Computed values

## α-alumina, La replacing Al complexed with Zr replacing Al (La(Al)–Zr(Al)), charge +2, spin 1/2, about C1 symmetry, nucleus: O with 4 Al at 1.88 to 2.24 Å and 1 O at 2.09 Å, with the most spin
DFT-HSE06 results
isotropic hyperfine parameter a for ¹⁷O: -58.9 MHz
uniaxial hyperfine constant b of the oxygen-17 nucleus (A∥ = a + 2b): -86.3 MHz
¹⁷O quadrupolar coupling constant C_Q: -8.51 MHz
EFG asymmetry parameter η: 0.37
∫(ρ↑ − ρ↓) dV over the atom's Voronoi cell: 0.523 electrons
s-orbital spin population in the atom's PAW sphere: 0.011 electrons

## monoclinic ZrO2 (P21/c), Os on Zr's site, charge +2, spin 1, about C1 symmetry, nucleus: O with 1 Os at 2.09 Å, 3 Zr at 2.23 to 2.34 Å and 2 O at 2.38 to 2.39 Å, 2.09 Å from the atom with the most spin
PBEsol on HSE06 geometries results
isotropic hyperfine parameter a for ¹⁷O: 0.16 MHz
uniaxial hyperfine constant b of the oxygen-17 nucleus (A∥ = a + 2b): 2.33 MHz
¹⁷O quadrupolar coupling constant C_Q: -5.74 MHz
∫(ρ↑ − ρ↓) dV over the atom's Voronoi cell: 0.020 electrons

## c-indium oxide, Ag replacing In (Ag(In)), charge +1, spin 1/2, on the In site with 6 O at a mean 2.18 Å, about Ci symmetry, nucleus: O with 1 Ag at 2.04 Å and 3 In at 2.21 to 2.26 Å, 2.04 Å from the atom with the most spin, mean of 4 alike
r2SCAN on HSE06 geometries results
remark: in a test radical the isotropic part was over 25% off the all-electron value
isotropic hyperfine parameter a for ¹⁷O: -11.7 MHz
uniaxial hyperfine constant b of the oxygen-17 nucleus (A∥ = a + 2b): -6.21 MHz

## zirconium silicate (#141), F replacing O complexed with La replacing Zr (F(O)–La(Zr)), charge +1, spin 1/2, about C1 symmetry, nucleus: O with 1 Si at 1.66 Å and 2 Zr at 2.21 to 2.30 Å, 2.26 Å from the atom with the most spin
PBEsol on HSE06 geometries results
remark: the defect's images may have set the spin's place
isotropic hyperfine parameter a for ¹⁷O: -33.6 MHz
uniaxial hyperfine constant b of the oxygen-17 nucleus (A∥ = a + 2b): -49.4 MHz
∫(ρ↑ − ρ↓) dV over the atom's Voronoi cell: 0.311 electrons

## monoclinic hafnium oxide (#14), Pd replacing Hf (Pd(Hf)), charge -1, spin 1/2, about C1 symmetry, nucleus: O with 2 Hf at 1.99 to 2.06 Å and 1 Pd at 2.22 Å, 2.22 Å from the atom with the most spin
DFT-HSE06 results
isotropic hyperfine parameter a for ¹⁷O: -93.4 MHz
uniaxial hyperfine constant b of the oxygen-17 nucleus (A∥ = a + 2b): -20.7 MHz
¹⁷O quadrupolar coupling constant C_Q: -2.99 MHz
EFG asymmetry parameter η: 0.35
∫(ρ↑ − ρ↓) dV over the atom's Voronoi cell: 0.130 electrons
s-orbital spin population in the atom's PAW sphere: 0.012 electrons

## monoclinic gallium oxide, Li replacing Ga complexed with Sn replacing Ga (Li(Ga)–Sn(Ga)), charge 0, spin 1/2, on the Ga site with 6 O at a mean 2.00 Å and the Ga site with 6 O at a mean 2.00 Å, about C1 symmetry, nucleus: O with 3 Ga at 1.84 to 1.96 Å, 2.98 Å from the atom with the most spin
r2SCAN on HSE06 geometries results
remark: in a test radical the isotropic part was over 25% off the all-electron value
isotropic hyperfine parameter a for ¹⁷O: -8.65 MHz
uniaxial hyperfine constant b of the oxygen-17 nucleus (A∥ = a + 2b): -7.39 MHz

## HfZrO4 (Pc), Al on Zr's site next to Ga on Hf's site, polar orthorhombic phase, Hf and Zr in alternate (001) planes, charge -1, spin 1/2, about C1 symmetry, nucleus: O with 1 Al at 1.95 Å and 1 Zr at 2.42 Å, with the most spin
DD-PBE0 on HSE06 geometries results
remark: this charge is never the stable one
isotropic hyperfine parameter a for ¹⁷O: -48.4 MHz
uniaxial hyperfine constant b of the oxygen-17 nucleus (A∥ = a + 2b): -127 MHz
¹⁷O quadrupolar coupling constant C_Q: -13.8 MHz
∫(ρ↑ − ρ↓) dV over the atom's Voronoi cell: 0.855 electrons

## rock-salt magnesium oxide, Ga replacing Mg complexed with Ti replacing Mg (Ga(Mg)–Ti(Mg)), charge -1, spin 1, about C2v symmetry, nucleus: O with 5 Mg at 2.08 to 2.12 Å and 1 Ti at 2.28 Å, 2.28 Å from the atom with the most spin, mean of 2 alike
r2SCAN on HSE06 geometries results
remark: in a test radical the isotropic part was over 25% off the all-electron value
isotropic hyperfine parameter a for ¹⁷O: -0.35 MHz
uniaxial hyperfine constant b of the oxygen-17 nucleus (A∥ = a + 2b): -1.02 MHz

## hafnium silicate (#141), Bi replacing Hf (Bi(Hf)), charge 0, spin 1/2, about D2d symmetry, nucleus: O with 1 Si at 1.63 Å, 1 Hf at 2.12 Å and 1 Bi at 2.35 Å, 2.35 Å from the atom with the most spin, mean of 4 alike
DFT-HSE06 results
isotropic hyperfine parameter a for ¹⁷O: -13.9 MHz
uniaxial hyperfine constant b of the oxygen-17 nucleus (A∥ = a + 2b): -10.6 MHz
¹⁷O quadrupolar coupling constant C_Q: 3.26 MHz
EFG asymmetry parameter η: 0.73
∫(ρ↑ − ρ↓) dV over the atom's Voronoi cell: 0.061 electrons
s-orbital spin population in the atom's PAW sphere: 0.002 electrons

## C-type yttrium oxide, Al replacing Y complexed with N replacing O (Al(Y)–N(O)), charge 0, spin 1/2, on the Y site with 6 O at a mean 2.28 Å, about C1 symmetry, nucleus: O with 4 Y at 2.22 to 2.31 Å, 4.69 Å from the atom with the most spin
r2SCAN on HSE06 geometries results
remark: in a test radical the isotropic part was over 25% off the all-electron value
isotropic hyperfine parameter a for ¹⁷O: -4.38 MHz
uniaxial hyperfine constant b of the oxygen-17 nucleus (A∥ = a + 2b): -1.60 MHz

## alpha-quartz silica, Al replacing Si complexed with Sn replacing Si (Al(Si)–Sn(Si)), charge +1, spin 1, about C1 symmetry, nucleus: O with 1 Al at 1.81 Å and 1 Sn at 2.05 Å, with the most spin
PBEsol on HSE06 geometries results
remark: HSE06, which gave the structure, may spread the hole too far
isotropic hyperfine parameter a for ¹⁷O: -9.90 MHz
uniaxial hyperfine constant b of the oxygen-17 nucleus (A∥ = a + 2b): -42.7 MHz
¹⁷O quadrupolar coupling constant C_Q: -7.64 MHz
∫(ρ↑ − ρ↓) dV over the atom's Voronoi cell: 0.609 electrons

## hexagonal lanthanum oxide (#164), native O interstitial complexed with a native O interstitial (Oᵢ–Oᵢ), charge -1, spin 1/2, about C1 symmetry, nucleus: O with 1 O at 1.44 Å and 4 La at 2.47 to 3.11 Å, part of the defect, 5.64 Å from the atom with the most spin
DD-PBE0 on HSE06 geometries results
remark: this charge is never the stable one
isotropic hyperfine parameter a for ¹⁷O: 0.10 MHz
uniaxial hyperfine constant b of the oxygen-17 nucleus (A∥ = a + 2b): -0.12 MHz
¹⁷O quadrupolar coupling constant C_Q: -17.8 MHz
∫(ρ↑ − ρ↓) dV over the atom's Voronoi cell: 0.000 electrons

## rutile SnO2 (P42/mnm), In on Sn's site next to Nb on Sn's site, charge +1, spin 1/2, about Cs symmetry, nucleus: O with 2 Sn at 2.16 to 2.18 Å and 1 In at 2.28 Å, with the most spin
DFT-HSE06 results
isotropic hyperfine parameter a for ¹⁷O: -51.8 MHz
uniaxial hyperfine constant b of the oxygen-17 nucleus (A∥ = a + 2b): -131 MHz
¹⁷O quadrupolar coupling constant C_Q: -13.5 MHz
EFG asymmetry parameter η: 0.27
∫(ρ↑ − ρ↓) dV over the atom's Voronoi cell: 0.897 electrons
s-orbital spin population in the atom's PAW sphere: 0.013 electrons

## rutile TiO2 (P42/mnm), Tc on Ti's site, charge -1, spin 1, about D2h symmetry, nucleus: O with 2 Ti at 1.87 to 1.94 Å and 1 Tc at 2.05 Å, 2.05 Å from the atom with the most spin, mean of 4 alike
DFT-HSE06 results
isotropic hyperfine parameter a for ¹⁷O: -0.42 MHz
uniaxial hyperfine constant b of the oxygen-17 nucleus (A∥ = a + 2b): -2.56 MHz
¹⁷O quadrupolar coupling constant C_Q: -2.63 MHz
EFG asymmetry parameter η: 0.65
∫(ρ↑ − ρ↓) dV over the atom's Voronoi cell: 0.038 electrons
N_p↑ − N_p↓ in the atom's PAW sphere: 0.018 electrons